monoclinic AgCsS$_{3}$Zr (P2$_{1}$/m) by an optimally tuned hybrid (PBE-based) -> tuned short-range Fock exchange fraction α 23.0 %, mean-square spread of the Wannier orbital chosen for optimal tuning 2.59 Å²
Ta3V2B12 (P6/mmm), (0001) surface by r²SCAN -> work function φ 6.43 eV